{"formula": "C6H8F12N4Ta2", "sg": "P2_1/c, #14", "xc": "r2SCAN+rVV10", "nearest neighbours (N–H) [Å]": 1.02, "nearest neighbours (C–H) [Å]": 1.08, "nearest neighbours (C–C) [Å]": 1.40, "nearest neighbours (H–F) [Å]": 1.73, "nearest neighbours (Ta–F) [Å]": 1.89}
{"formula": "GdNa3Br6", "sg": "P2_1/c, #14", "xc": "r2SCAN+rVV10", "mean Bader basin volume (Na) [Å³]": 10.0, "mean Bader basin volume (Gd) [Å³]": 16.8, "mean Bader basin volume (Br) [Å³]": 40.4}
{"formula": "SrPd2Si", "sg": "Pmmn", "xc": "r2SCAN", "bulk modulus [GPa]": 70}
{"formula": "SrRh5P2", "sg": "Immm", "xc": "r2SCAN", "elastic constant (C44) [GPa]": 26.9, "elastic constant (C55) [GPa]": 123, "elastic constant (C66) [GPa]": 77.9}
{"formula": "Al8Rh2Ru", "sg": "Immm, #71", "xc": "r2SCAN", "reflectance (450 nm) [%]": 46, "reflectance (550 nm) [%]": 42, "reflectance (633 nm) [%]": 39, "reflectance (650 nm) [%]": 39}
{"formula": "C16H16N6", "sg": "P2_1/c, #14", "xc": "r2SCAN+rVV10 shifted to the HSE06 gap", "refractive index at long wavelengths": 1.98, "electronic permittivity": 3.92, "refractive index at 589 nm": 2.10, "birefringence at long wavelengths": 0.217, "birefringence at 589 nm": 0.271, "onset of direct absorption at 1 per μm [eV]": 1.91}
{"formula": "PuCdNa2Se4", "sg": "P2/m, #10", "xc": "r2SCAN+rVV10", "electron mass (at 10° from c) [m_e]": 5.0, "electron mass (along b) [m_e]": 8.3, "electron mass (at 10° from the normal to the bc plane) [m_e]": 20}
{"formula": "Ag2GeS3", "sg": "Cc", "xc": "r2SCAN", "electrons per atom (filled shells, Ag 4d)": 9.8, "band centre from the valence band top (filled shells, Ag 4d) [eV]": -3.13, "electrons per atom (filled shells, Ge 4s)": 1.2, "band centre from the valence band top (filled shells, Ge 4s) [eV]": -10.55, "electrons per atom (filled shells, Ge 4p)": 2.2, "electrons per atom (filled shells, S 3p)": 4.7}
{"formula": "RhNiLaB2C", "sg": "I-4m2, #119", "xc": "r2SCAN", "states at the Fermi level [per eV per atom]": 0.17}
{"formula": "Pb2K6O5", "sg": "P-1, #2", "xc": "r2SCAN", "mean Bader charge (K) [e]": 0.80, "mean Bader charge (Pb) [e]": 0.92, "mean Bader charge (O) [e]": -1.33}
{"formula": "PuRhSr2O6", "sg": "P2_1/c, #14", "xc": "r2SCAN shifted to the HSE06 gap", "calculated onset above band gap [eV]": 0.02, "onset of direct absorption at 10 per μm [eV]": 2.01, "direct absorption at 589 nm [per μm]": 17, "efficiency of an ideal solar cell 0.5 μm thick by direct absorption [%]": 24.5}
{"formula": "BaAu4Ga2Al", "sg": "R-3m", "xc": "r2SCAN", "unscreened plasma energy of free electrons [eV]": 5.37, "least unscreened plasma energy over polarisations [eV]": 2.27, "lowest plasmon [eV]": 11.05, "plasmonic quality −ε1/ε2 at 633 nm": 0.29, "sunlight absorbed by an opaque piece [%]": 32, "daylight through a 10 nm film [%]": 20}
{"formula": "BiAgCs2", "sg": "Cmcm, #63", "xc": "r2SCAN shifted to the HSE06 gap with spin–orbit coupling", "refractive index at long wavelengths": 2.78, "electronic permittivity": 7.75, "refractive index at 589 nm": 3.73, "birefringence at long wavelengths": 0.479, "birefringence at 589 nm": 1.426, "onset of direct absorption at 1 per μm [eV]": 1.62}
{"formula": "BiK3P2S8", "sg": "P2_12_12_1, #19", "xc": "r2SCAN+rVV10", "electron density of states mass [m_e]": 1.6, "effective density of conduction states at 300 K [per cm³]": 4.9e+19, "distance to the next conduction band [eV]": 0.00, "hole mass [m_e]": 1.4, "hole density of states mass [m_e]": 2.8, "effective density of valence states at 300 K [per cm³]": 1.2e+20}
{"formula": "CsK2Sn2Cl7", "sg": "Imm2", "xc": "r2SCAN+rVV10 shifted to the HSE06 gap", "refractive index at 589 nm (along a)": 2.16, "refractive index at 589 nm (along b)": 1.98, "refractive index at 589 nm (along c)": 1.87}
{"formula": "Bi3La10Sb3", "sg": "P-62m, #189", "case": "121Sb Mössbauer parameters", "xc": "r2SCAN+rVV10", "isomer shift against InSb (Sb) [mm/s]": 1.25, "quadrupole coupling (Sb) [mm/s]": -2.30, "field gradient Vzz (Sb) [×10²¹ V/m²]": 5.25, "field gradient's asymmetry (Sb)": 0.83}
{"formula": "AlPdNbTi", "sg": "P4mm, #99", "xc": "r2SCAN", "density [g/cm³]": 7.10}
{"formula": "In2BiCaO6", "sg": "R3, #146", "xc": "r2SCAN", "calculated band gap [eV]": 0.18}
{"formula": "MgY3Sr3S8", "sg": "R-3m, #166", "xc": "r2SCAN+rVV10", "mean Bader basin volume (Sr) [Å³]": 18.5, "mean Bader basin volume (Y) [Å³]": 14.8, "mean Bader basin volume (Mg) [Å³]": 6.0, "mean Bader basin volume (S) [Å³]": 32.7}
{"formula": "weberite-type Na2Te2O7", "xc": "r2SCAN", "energy above hull [meV/atom]": 0.0, "cohesive energy [eV/atom]": 3.80, "density [g/cm³]": 5.01, "formation energy with spin-orbit coupling [eV/atom]": -1.369}
{"formula": "Zn15Mn", "sg": "P-6m2, #187", "xc": "r2SCAN", "energy of formation [eV per atom]": -0.02}
{"formula": "C10H9BrClNO2", "sg": "P2_1, #4", "xc": "r2SCAN+rVV10 shifted to the HSE06 gap", "onset of direct absorption at 1 per μm [eV]": 4.91, "calculated onset above band gap [eV]": 0.00, "onset of direct absorption at 10 per μm [eV]": 5.03, "direct absorption at 589 nm [per μm]": 0.00, "efficiency of an ideal solar cell 0.5 μm thick by direct absorption [%]": 0.0}
{"formula": "La5Sb2AsN", "sg": "P4/mmm, #123", "xc": "r2SCAN+rVV10", "reflectance (450 nm) [%]": 32, "reflectance (550 nm) [%]": 34, "reflectance (633 nm) [%]": 31, "reflectance (650 nm) [%]": 29}
{"formula": "PdNiLaGe2", "sg": "I-4m2, #119", "xc": "r2SCAN", "mean Bader basin volume (La) [Å³]": 21.3, "mean Bader basin volume (Ni) [Å³]": 14.8, "mean Bader basin volume (Pd) [Å³]": 19.1, "mean Bader basin volume (Ge) [Å³]": 18.6}
{"formula": "Mo5Hg2O16", "sg": "P2/c, #13", "xc": "r2SCAN shifted to the HSE06 gap", "onset of direct absorption at 1 per μm [eV]": 3.35, "calculated onset above band gap [eV]": 0.12, "onset of direct absorption at 10 per μm [eV]": 3.42, "direct absorption at 589 nm [per μm]": 0.00, "efficiency of an ideal solar cell 0.5 μm thick by direct absorption [%]": 1.9}
{"formula": "Pd6MgY", "sg": "P4/mmm, #123", "xc": "r2SCAN", "shear modulus [GPa]": 43.1, "Young's modulus [GPa]": 117, "Poisson ratio": 0.36, "density [g/cm³]": 9.62, "hydrostatic bulk modulus [GPa]": 138, "universal anisotropy index": 2.0}
{"formula": "Ca3Si2O7", "sg": "P21/c", "xc": "r2SCAN", "mean Bader basin volume (Ca) [Å³]": 12.3, "mean Bader basin volume (Si) [Å³]": 2.8, "mean Bader basin volume (O) [Å³]": 16.7}
{"formula": "Mn2TlRb3Br8", "sg": "P-3m1, #164", "xc": "r2SCAN+U+rVV10", "sizes of spin moments (with spin-orbit coupling, Mn) [μB]": 4.36}
{"formula": "Ti4SiAsN2", "sg": "P-6m2, #187", "xc": "r2SCAN", "electrons per atom (filled shells, As 4p)": 3.6, "band centre from the Fermi level (filled shells, As 4p) [eV]": -3.90, "electrons per atom (filled shells, N 2p)": 4.1, "band centre from the Fermi level (filled shells, N 2p) [eV]": -5.59}
{"formula": "Ru4MnHf5", "sg": "P4/mmm, #123", "xc": "r2SCAN", "mean Bader charge (Hf) [e]": 1.48, "mean Bader charge (Mn) [e]": -1.12, "mean Bader charge (Ru) [e]": -1.57}
{"formula": "SnGa3Au4Ca2", "sg": "P-4m2, #115", "xc": "r2SCAN", "colour CIELAB (L*)": 85, "colour CIELAB (a*)": -3, "colour CIELAB (b*)": 10, "colour CIELAB (C*)": 10}
{"formula": "Sn2PdSc2", "sg": "C2/m, #12", "xc": "r2SCAN", "elastic constant (C44) [GPa]": 34.9, "elastic constant (C55) [GPa]": 43.0, "elastic constant (C66) [GPa]": 33.4, "elastic constant (C15) [GPa]": 1.4, "elastic constant (C25) [GPa]": 10.2, "elastic constant (C35) [GPa]": 5.2}